Simulation summary

Q: What does PET-OMat-S (machine-learned potential) give for AlGa2As2Sb (P3m1) (remark: without LO-TO splitting)?
A: The ω_max(Γ) is 348 1/cm.

Q: What does GGA-PBEsol give for ordered Ba₀.₂₅Sr₀.₅Ca₀.₂₅Se (P2/m)?
A: The B0 is 45 GPa.

Task: estimate the GGA-PBEsol result for Cu₂Rh (Immm).
Answer: density 10.43 g/cc, mean nearest-neighbour distance 2.568 Å, cell parameter a 2.585 Å, length of lattice vector b 3.618 Å, c lattice constant 7.833 Å and mean bond length between the Rh site and its 12 nearest neighbours 2.588 Å

Task: estimate the GGA-PBEsol result for TlY₂RbTe₄ (P6̄m2).
Answer: directionally averaged hole effective mass (harmonic mean) 0.445 m_e, shear modulus (VRH average) 18.54 GPa, aggregate Young's modulus Y (VRH) 46.74 GPa, second-order elastic constant C11 53.35 GPa and second-order elastic constant C12 20.41 GPa

Q: What does TASK give for K2LiP (R3m)?
A: The electron effective mass m* is 0.37 m_e.

Task: estimate the GGA-PBEsol result for ordered Mg₀.₂Cd₀.₈S₀.₆Te₀.₄ (R3m) (using the MgZn₄S₃Te₂ cell parameters) (remark: without LO-TO splitting).
Answer: ω_max(Γ) 385 1/cm

Q: What does r²SCAN give for NiAs-type SnAu (ε_[11̄00] = +2%, uniaxial)?
A: The minimum optical phonon frequency ω_min at the Γ point (imaginary modes negative) is 46.98 1/cm.

Q: What does GGA-PBEsol give for Al₄In₃As₇ (R3m)?
A: The volume is 25.0 Å^3/atom.

Task: estimate the HSE06+D3(BJ) result for Ga4Al4TeSe7 (P3m1) (remark: without LO-TO splitting).
Answer: ω_max(Γ) 473 1/cm

Q: What does LDA (VWN) give for ordered Zr₀.₇₅Ti₀.₂₅N (Pmm2)?
A: The DOS within ~0.2 eV of EF is 0.292 states/eV per atom.

Task: estimate the r²SCAN result for SnY₄N₂S (P6̄m2).
Answer: electrical resistivity at 300 K 36.1 μΩ-cm

Q: What does G0W0+BSE give for VBaPO₆ (P312) (using the BaVAsO₆ cell parameters)?
A: The binding energy Eb of the lowest-energy direct exciton is 1.183 eV.